At the DFT-r2SCAN level, Ca4Ga3Ge (calcium gallium germanide) (Pmm2, orthorhombic) (remark: metallic, and in good metals electrons carry most of the heat) shows a bulk over shear modulus of 1.46, a longitudinal sound speed of 4.83 km/s, a transverse sound speed of 2.89 km/s, a mean sound speed of 3.20 km/s, a Debye temperature of 322 K and a minimum lattice thermal conductivity of 0.67 W/(m K).

According to DFT-r2SCAN, Pd5SbSe (P4/mmm, tetragonal) has a unscreened plasma energy of free electrons of 4.56 eV, a least unscreened plasma energy over polarisations of 4.16 eV, a lowest plasmon of 14.84 eV, a plasmonic quality −ε1/ε2 at 633 nm of 0.28, a sunlight absorbed by an opaque piece of 41 % and a daylight through a 10 nm film of 31 %.

At the DFT-r2SCAN level, the 99Ru nuclear gamma resonance (NGR) spectrum of intermetallic Y3Ru2Al9 (Immm, orthorhombic) shows an isomer shift against Ru metal (Ru) of -0.38 mm/s, a quadrupole coupling (Ru) of -0.38 mm/s, a field gradient Vzz (Ru) of -4.84 ×10²¹ V/m² and a field gradient's asymmetry (Ru) of 0.75.

According to DFT-r2SCAN, intermetallic HfNiAu (I4mm, tetragonal) has an interband ε2 (0.5 eV) of 1.6, an interband ε2 (0.75 eV) of 6.9, an interband ε2 (1 eV) of 19, an interband ε2 (1.25 eV) of 13, an interband ε2 (1.5 eV) of 9.4 and an interband ε2 (2 eV) of 14.